DFT results

| Compound | Space group | Functional | Calculated band-gap energy [eV] |
|---|---|---|---|
| NbMoCu2Al4 | C2 | DFT-LDA | 0.00 |